Calculated properties

We ran HSE06 on Pt on Ge's site in Ge4SeS3 [P-1] (an ordered alloy, on the 2i site with 2 S + 1 Se neighbours at a mean 2.48 Å) (remark: a further charge may be stable) and found that its lowest stable charge is -2 e.
We ran HSE06 on an Al-for-Dy substitution in Dy2O3 [Ia-3] (Wyckoff 8a site, 6-fold coordinated by O, mean neighbour distance 2.28 Å) (remark: this charge state isn't settled) and found that its distance from the Al atom to its nearest neighbour, O (charge +4) is 1.73 Å and its displacement of the Al atom from the lattice site (charge +4) is 0.77 Å.
We ran r2SCAN on Pb replacing Al at the Σ7 (321)[-111] symmetrical tilt grain boundary in face-centred cubic Al (uniaxial tensile strain along the GB normal at 0 K with fixed transverse dimensions, one lead atom per 0.30 nm² of GB, bicrystal of 52 sites, 4.9 Å wide at its narrowest, 14 Å between GBs) (remark: not checked against measurements; a rearranged structure's, as it gave way in part first, so it may depend much on the loading steps; usually a few % past an instability) and found that its ideal tensile strength (the highest normal stress) is 6.3 GPa.
We ran PBEsol on HSE06 geometries on a Si–Y defect pair (Si_Al–Y_Al) in 2H-AlN (charge 0, spin 1/2, about C1 symmetry, nucleus: Al with 4 N at 1.86 to 1.96 Å, 2.97 Å from the atom with the most spin) (remark: the isotropic part lacks core polarization) and found that its isotropic ²⁷Al hyperfine coupling a is 17.0 MHz and its axial ²⁷Al hyperfine coupling b (A∥ = a + 2b) is 5.91 MHz.
When the aqueous equilibrium [La(C6H4O2)(H2O)7]⁺ + C6H4O2²⁻ ⇌ [La(C6H4O2)2(H2O)5]⁻ + 2 H2O (ligand, in any protonation state: catecholate) is calculated with r2SCAN-D4/SMD//B3LYP-D4 with no outer waters (remark: the same calculation in ωB97M-V/SMD missed its lab check; the method's mean absolute error on like measurements is 10.1 log units), the log10 of the binding constant at 25 °C is 15.4.
When an In atom (neighbours O at 2.06, 2.11, 2.20, 2.28 and 2.60 Å; nearest metal In at 3.23 Å; 2.1 Å from the defect) at an O vacancy holding one H (charge 0; as H on metal; the missing O was bonded to 2 In and 2 Zn; nearest metals Zn at 2.0 Å, In at 2.1 Å, In at 2.1 Å, Zn at 3.2 Å and Zn at 3.5 Å) in amorphous In-Ga-Zn oxide (In:Ga:Zn = 5:1:3) is calculated with r2SCAN (remark: a learned potential made the glass; it may ionize in a larger cell; this form is never the stable one in HSE06), the net s spin on the atom (in its PAW sphere) is 0.038 electrons, the net p spin on the atom (in its PAW sphere) is 0.024 electrons and the net d spin on the atom (in its PAW sphere) is 0.007 electrons.
When Sr on La's site next to Y on La's site in hexagonal La2O3 [P-3m1] (charge 0, spin 1/2, about C1 symmetry, nucleus: La with 7 O at 2.32 to 2.79 Å, 4.77 Å from the atom with the most spin) is calculated with HSE06 (remark: a lower, rearranged state exists; the isotropic part lacks core polarization), the principal ¹³⁹La hyperfine value (smallest in size) is 3.90 MHz, the principal ¹³⁹La hyperfine value (middle in size) is 4.06 MHz and the principal ¹³⁹La hyperfine value (largest in size) is 18.3 MHz.
We ran r2SCAN on a Be–O defect pair (Be_Ga–O_N) in wurtzite GaN [P63mc] (ground-state configuration in each charge state) (remark: not checked against measurements) and found that its lowest principal value of the elastic dipole (positive if it expands the crystal) (charge 0) is -9.3 eV, its middle principal value of the elastic dipole (positive if it expands the crystal) (charge 0) is -9.3 eV and its highest principal value of the elastic dipole (positive if it expands the crystal) (charge 0) is -3.7 eV.
When the reaction CNH2* → NH2* + C* on Al/Cu-terminated η2-CuAl(001) (axes b < c < a) is calculated with optB88-vdW//rev-vdW-DF2 (remark: the same calculation in rev-vdW-DF2 missed its lab check), the activation barrier from the adsorbed reactant is 0.72 eV.
We ran r2SCAN+rVV10 on cation-codoped polar orthorhombic ZrO2 containing Ge (6.25% of cation sites) and Ti (6.25% of cation sites) (zero external stress, one special quasi-random Zr28Ge2Ti2O64 cell, domain-wall-free switching with interchange of the spacer and polar layers) (remark: the polar phase is strongly distorted) and found that its mean travel of the anions relative to the cations is 0.357 Å and its effective charge of an anion over its travel is -1.95 e.
When perovskite BaZrO3 with 4 Hf for Zr in 8 formula units (one quasi-random cell, stress-free, space group P2/m, pseudocubic axes a ≤ b ≤ c) is calculated with LDA (remark: the same calculation in r2SCAN+rVV10 missed its lab check; its symmetry isn't settled), the soft-mode frequency along a is 111 cm-1, the soft-mode frequency along b is 109 cm-1, the soft-mode frequency along c is 116 cm-1, the soft-mode share of the ionic permittivity along a is 0.29, the soft-mode share of the ionic permittivity along b is 0.32 and the soft-mode share of the ionic permittivity along c is 0.25.
We ran r2SCAN on Al transport along the coincidence interface of Mo(110) with TaN(0001) of WC type, Ta-terminated (near-coincidence 15:14 cell, rotated through 0.4°, TaN layer under 1.4% and -0.7% in-plane strain) (remark: this method missed its lab check; an idealized interface) and found that its energy of the substitutional Al above the most stable state of Al there is 0.00 eV and its energy of the pair of substitutional Al and a vacancy on Mo sites above the most stable state of Al there is 2.80 eV.
When the gas-phase ion-pair formation e⁻ + SiF2(NMe2) → SiF2⁻ + NMe2⁺ (rearranged) + e⁻ is calculated with B2GP-PLYP-D3(BJ)//ωB97X-D3(BJ) (remark: not checked against measurements), the thermochemical threshold energy at 0 K is 7.57 eV.
When a C–Y defect pair (C_O–Y_Al) in sapphire (Al2O3) (charge +3, spin 1/2, about C1 symmetry, nucleus: C with 2 O at 1.40 to 1.41 Å, 2 Al at 2.19 to 2.27 Å and 1 Y at 2.31 Å, part of the defect and with the most spin) is calculated with r2SCAN on HSE06 geometries, the net spin on the atom (in its Voronoi cell) is 0.617 electrons.
When an O atom (bonded to 2 Ga and 1 Zn; 2.89 Å from the defect) at an O vacancy (charge 0; the missing O was bonded to 2 Ga and 1 Zn; nearest metals Ga at 1.5 Å, Ga at 1.6 Å, Zn at 2.4 Å, Zn at 3.1 Å and Ga at 3.2 Å) in a-Ga-Zn-O (cation ratio Ga:Zn = 2:1) is calculated with r2SCAN (remark: not checked against measurements; a learned potential made the glass; with the core hole its sign may differ), the initial-state O 1s binding-energy shift (relative to its element's mean in the defect-free film) is 0.09 eV and the initial-state O 1s binding-energy shift (relative to the same atom without the defect) is -0.23 eV.
We ran r2SCAN+rVV10 on H-terminated 4H-SiC(000-1) (one H per top C atom) after adsorption of 6.1 H per nm² (0.98 nm² surface cell) (remark: a rebuilt layer, which a real surface needn't reach; from a provisional projection; on the hexagonally stacked one of this polytype's two terraces) and found that its mean ICOHP of the intact back bonds to Si before the modification (surface C bonded to 1 H of the added atoms) is -7.24 eV and its mean ICOHP of the intact back bonds to Si after the modification (surface C bonded to 1 H of the added atoms) is -7.38 eV.
We ran HSE06 on an N vacancy complexed with added hydrogen near the interface of a Si3N4 film with its Si(001) substrate (3.7 Å deep in a-Si3N4, measured from interface 1) (remark: one site in one model; the passivant doesn't stay bonded at the defect; its depth differs with its charge) and found that its net spin moment (charge state +2) is 0.00 μB, its length of the H atom's shortest bond, to N (charge state +2) is 1.023 Å and its intrinsic atomic orbital (IAO) charge of the H atom (charge state +2) is 0.33 e.
We ran r2SCAN on HSE06 geometries on a Tc-for-Si substitution in β-Si3N4 (charge 0, spin 1/2, about Cs symmetry, nucleus: N with 2 Si at 1.71 Å and 1 Tc at 2.02 Å, 2.02 Å from the atom with the most spin) and found that its quadrupole coupling eQVzz/h of ¹⁴N is -2.35 MHz and its net spin on the atom (in its Voronoi cell) is 0.027 electrons.
When sodium at the coincidence-lattice interface of copper (111) with the nitrogen-terminated (111) face of TiN (one impurity atom per 0.66 nm², near-coincidence match of 4:3 surface cells, in-plane rotation 30°, misfit accommodated by straining TiN -2.4% and -2.4%) is calculated with RPBE (remark: the same calculation in r2SCAN missed its lab check; an idealized interface, with no sites tried inside the TiN; the two sides sheared, so it depends on the coverage), the Rice-Wang change in the work of separation per solute atom (negative if embrittling) (solute on the Cu fracture surface) is -0.84 eV.
We ran LAK on r2SCAN geometries on a Zn atom (bonded to 4 O; 2.76 Å from the defect) at an O vacancy holding one H (charge -1; as H on metal; the missing O was bonded to 1 Ga and 3 Zn; nearest metals Ga at 1.7 Å, Zn at 1.8 Å, Zn at 2.3 Å, Zn at 2.6 Å and Zn at 3.1 Å) in a-Ga-Zn-O (cation ratio Ga:Zn = 1:5) (remark: such values missed their lab check; a learned potential made the glass; it may ionize in a larger cell; metals trap two of the electrons, and in HSE06 such forms are almost never as stable as charge +1) and found that its quadrupole coupling C_Q of ⁶⁷Zn is 17.2 MHz.
We ran r2SCAN ΔSCF on r2SCAN+rVV10 geometries on a C atom (in C2H6Al; bonded to 3 H and C) of the adsorbed product of the step O-AlEt2* → O-AlHEt* + CH2=CH2 (earlier: AlEt3 monomer binds at O-H and loses Et as C2H6) on α-cristobalite SiO2(101) surface with 4.9 single silanol groups per nm² (θ = 0.61 nm⁻²) (remark: its lab check passed, but had no case like this; the product may have lower forms) and found that its core-level C 1s binding energy (from the vacuum level of the adsorbate-free surface, calibrated to one measured line) is 289.64 eV.
We ran PW6B95-D3(BJ)//ωB97X-D3(BJ) on the gas-phase oxidative addition Ru(acac)2(CO) + SiH2Cl2 → RuH(SiHCl2)(acac)2(CO) (acac: acetylacetonate) (remark: the same calculation in ωB97M-V missed its lab check on transition metals' reaction enthalpies; the bond is only partly broken in the product) and found that its reaction enthalpy at 298 K is -80.1 kJ/mol.
When the band of the W-F stretch of F bonded to W (the lower in wavenumber of 2 such; one mode per cell) at the reacting site after the step O-H* + O-WF5* → (O)2WF4* + HF (earlier: WF6 binds at O-H and loses F as HF) on amorphous InGaZnO4 surface with 6.9 OH groups per nm² (cell area 1.2 nm²) is calculated with rev-vdW-DF2 (remark: such values missed their lab check in r2SCAN+rVV10; one small patch, and a learned potential made the glass; the product may have lower forms), the harmonic wavenumber is 589 cm-1.
We ran r2SCAN on HSE06 geometries on an In–Lu defect pair (In_Hf–Lu_Hf) in baddeleyite-type HfO2 (charge -1, spin 1/2, about C1 symmetry, nucleus: In with 7 O at 2.11 to 2.38 Å, part of the defect, 2.28 Å from the atom with the most spin) (remark: this charge is never the stable one) and found that its quadrupole coupling eQVzz/h of ¹¹⁵In is 97.3 MHz and its net spin on the atom (in its Voronoi cell) is -0.004 electrons.
We ran RPBE on fcc Cu Σ3(112)[1-10] symmetrical tilt grain boundary with Hf solute (A = 0.63 nm² per solute) (remark: the same calculation in r2SCAN missed its lab check) and found that its segregation energy from a substitutional site in bulk Cu (negative if bound) (most stable site) is -0.46 eV.
We ran r2SCAN on SnO2 [P42/mnm] (rutile-type, [100] uniaxial tension, all other stress components relaxed) (remark: this method missed its lab check; in r2SCAN an instability sets in before the peak) and found that its ideal tensile strength (first peak of the true stress) is 26.7 GPa and its ratio of the ideal strength to the Young's modulus is 0.214.
When one H2O molecule in amorphous CaMgSi2O6 (at one cell's bottleneck, centred 1.51 Å from the nearest atom of the undisturbed glass, closest contact H to O 1.24 Å) is calculated with rev-vdW-DF2 on r2SCAN+rVV10 geometries (remark: not checked against measurements; a learned potential made the glass; bonds of the glass change; for the intact gas, which may also react with the glass; the gas reacts beyond the saddle; a lower path may be missing), the barrier to permeation (highest point of the easiest path through the glass, relative to the free gas) is 1.06 eV and the barrier to diffusion (highest point of the easiest path through the glass, relative to the lowest site) is 2.25 eV.
We ran HSE06 on r2SCAN geometries on Zn2SnO4 (P4122) doped with 1.5×10^21 cm^-3 Zr on Zn sites (6.25% substitution) (r2SCAN cell dimensions of the dopant-free crystal, periodic neutral dopants on 6-coordinate sites with O ligands, local point group 2, spin-orbit effects excluded) (remark: not checked against measurements) and found that its computed band gap of the undoped host is 3.226 eV.
We ran RPBE on rescaled r2SCAN geometries on one additional N atom incorporated in an amorphous Ti35Al15N50 matrix (one cell, migration-limiting saddle on the easiest endless route, neighbours Al 1.87 Å, Ti 1.87 Å, Ti 2.30 Å, Ti 2.36 Å, zero-point energy not included) (remark: not checked against measurements; an unconverged hop may be higher; exchange with the host's own atoms wasn't searched, and may be easier; for H in metallic glasses such barriers are mostly above the measured ones; a learned potential made the glass) and found that its activation energy of permeation (per atom, from N2 gas) is 2.21 eV and its activation energy of diffusion is 3.50 eV.
We ran r2SCAN on HSE06 geometries on Si on Ge's site next to interstitial H in diamond-cubic Ge [Fd-3m] (at the measured lattice, charge 0, spin 1/2, about C3v symmetry, nucleus: Ge with 4 Ge at 2.43 to 2.45 Å, 6.65 Å from the atom with the most spin, mean of 3 alike) (remark: this charge is never the stable one; probably depends on the cell's size; the isotropic part lacks core polarization) and found that its isotropic ⁷³Ge hyperfine coupling a is -12.2 MHz and its axial ⁷³Ge hyperfine coupling b (A∥ = a + 2b) is 0.26 MHz.
When Al_i diffusion in zincblende ZnS (path: the lowest for long-range travel, charge +1) is calculated with r2SCAN (remark: a rival form or path lies close; not checked against measurements), the migration volume (positive if pressure raises the barrier) is 5.7 Å³, the slope of the migration barrier with tensile biaxial strain in the (001) plane (minimum over orientations) is -25 meV/%, the slope of the migration barrier with tensile biaxial strain in the (001) plane (maximum over orientations) is -18 meV/%, the slope of the migration barrier with tensile strain under uniaxial stress along [110] (minimum over orientations) is -60 meV/% and the slope of the migration barrier with tensile strain under uniaxial stress along [110] (maximum over orientations) is 42 meV/%.
When gaseous AlHFCl (name: chlorofluorohydridoaluminium) is calculated with G0W0@ωB97X-D3(BJ)//ωB97X-D3(BJ) (remark: not checked against measurements), the binding energy of occupied level 2 (counted from the highest, with levels of like energy grouped) is 12.7 eV, the binding energy of occupied level 3 (counted from the highest, with levels of like energy grouped) is 13.0 eV, the binding energy of occupied level 4 (counted from the highest, with levels of like energy grouped) is 14.8 eV, the binding energy of occupied level 5 (counted from the highest, with levels of like energy grouped) is 15.5 eV, the binding energy of occupied level 6 (counted from the highest, with levels of like energy grouped) is 17.1 eV and the binding energy of occupied level 7 (counted from the highest, with levels of like energy grouped) is 25.4 eV.